- BiSbTe3 (space group R3m): HSE06 with spin-orbit coupling HSE06 separation of the Weyl nodes closest to the Fermi level 0.00 Å⁻¹, log10 of the conduction electron concentration in cm⁻³ at 300 K (HSE06) 17.9